When monoclinic O13 Ta2 Ti4 in C2/c is calculated with r2SCANh, the volume is 11 Å³ per atom.
When orthorhombic As2 Cd1 Ge3 P4 Zn2 in Fdd2 is calculated with DFT (r2SCAN), the volume is 22 Å³ per atom.
We ran DFT (r2SCAN) on tetragonal As1 Mg1 Na3 in P4/nmm and found that its volume is 29 Å³ per atom.
When KNiF5 in Pna21 is calculated with DFT (r2SCAN), the volume is 14 Å³ per atom.
We ran rev-vdW-DF2 on orthorhombic Ag1 Sb1 Te4 in Cmcm and found that its volume is 29 Å³ per atom.
We ran DFT (r2SCAN) on orthorhombic B24 C4 Mg1 Yb1 in Imm2 and found that its volume is 7 Å³ per atom.
We ran DFT (r2SCAN) on LuIr3Si7 in R-3c and found that its volume is 15 Å³ per atom.
When cubic Be1 C1 Zn1 in F-43m is calculated with DFT (r2SCAN), the volume is 9 Å³ per atom.